{"compound": "bare Mo(110) surface", "system": "reaction Mo(PhEt)2 → Mo(PhEt)* + PhEt* (Mo(PhEt)2 = bis(ethylbenzene)molybdenum) at a full inhibitor layer of butylphosphonic acid (bound by BuPO3H2 → PC4H10O3* + ½ H2; 5.9 per nm²), less one molecule per cell,, at a gas pressure of 10 Pa, in a 1.54 nm² simulation cell", "method": "transition-state theory on rev-vdW-DF2//r2SCAN+rVV10", "remark": "not checked against measurements; a structure isn't fully relaxed; a surface atom is drawn up, over an unknown barrier; from a constrained structure, not a true saddle; its electronic state is in doubt; the final products' energy is unknown; the inhibitors move aside, over an unknown barrier; the reference layer relaxed to a lower form; with estimated vibrations", "log₁₀ of the net reaction rate per surface site (s⁻¹) at 150 °C, side reactions ignored": -101.6, "log₁₀ of the net reaction rate per surface site (s⁻¹) at 250 °C, side reactions ignored": -82.4, "log₁₀ of the net reaction rate per surface site (s⁻¹) at 350 °C, side reactions ignored": -69.3}
{"compound": "InGaZnO4 (amorphous, quench rate = 270 K/ps)", "system": "O atom (bonded to 1 In and 2 Ga at 1.84 to 2.24 Å), defect-free quenched configuration #3", "method": "HSE06 on r2SCAN geometries", "remark": "such values missed their lab check; a learned potential made the glass", "¹⁷O QCC (C_Q) [MHz]": 4.30}
{"compound": "gas-phase DEA reaction RuO2Br + e⁻ → RuO2 + Br⁻", "method": "ωB97M-V//ωB97X-D3(BJ)", "remark": "not checked against measurements", "0 K thermochemical threshold energy [eV]": -0.78}
{"compound": "(0001)-oriented wurtzite Al0.67Sc0.33N between shorted (111)-oriented platinum electrodes", "system": "8 cation planes thick, ordered alloy with zigzag chains of the rarer cation, fcc Pt strained to fit the film, abrupt single-domain model, with 1/3 H added for each outermost cation at its top interface", "method": "LDA on r2SCAN+rVV10 geometries", "remark": "not checked against measurements", "difference in average electron barrier height of the two interfaces (polarization up minus down) [eV]": -0.09, "energy of the up-polarized state relative to the down-polarized state [J/m²]": 0.14}
{"compound": "sinoite (disilicon dinitride oxide)", "system": "N vacancy, total magnetic moment 0 μB for q = +1 and 1 μB for q = 0", "method": "DD-r2SCAN", "remark": "the same atoms are lower as another defect; such values missed their lab check", "E(q = +1, Req of q = 0) − E(q = +1, Req of q = +1) [eV]": 1.38, "Huang–Rhys S of the final charge state +1 after a vertical transition at the geometry of charge state 0": 39, "effective mode energy in charge state +1, one-dimensional +1/0 configuration coordinate [meV]": 31, "E(q = 0, Req of q = +1) − E(q = 0, Req of q = 0) [eV]": 1.51, "Huang–Rhys S of the final charge state 0 after a vertical transition at the geometry of charge state +1": 38, "effective mode energy in charge state 0, one-dimensional +1/0 configuration coordinate [meV]": 35}
{"compound": "AlN(10-10), with one NH2 on each top Al and one H on each top N, after adsorbing 4.3 HCl per nm²", "system": "removal of one surface atom as NH3(g), surface area of 0.93 nm² per cell", "method": "HSE06//r2SCAN+rVV10", "remark": "not checked against measurements; an upper bound", "ΔE_rem (minimum over sites found, any ligands supplied by the surface) [eV]": 0.68}
{"compound": "single gas-phase pair of neutral V and Rh atoms", "system": "lowest-energy electronic solution found, vs. two non-interacting atoms", "method": "scalar-relativistic r2SCAN", "remark": "not checked against measurements; r2SCAN's free V atom has a configuration that isn't the lowest in CCSD(T)", "interatomic potential at 0.9 Å [eV]": 173.6, "interatomic potential at 1 Å [eV]": 102.8, "interatomic potential at 1.1 Å [eV]": 60.31, "interatomic potential at 1.2 Å [eV]": 34.33, "interatomic potential at 1.3 Å [eV]": 18.23, "interatomic potential at 1.4 Å [eV]": 8.501}
{"compound": "4-cation-layer unsupported (101) slab of anatase TiO2 (space group I41/amd)", "system": "2×1 surface unit cell, area 39 Å², NH3 adsorbed on both sides, 1 on each", "method": "LDA on r2SCAN+rVV10 geometries", "remark": "not checked against measurements; sensitive to the arrangement of H", "unsigned vacuum potential jump ΔV_vac between opposite faces [eV]": 0.03}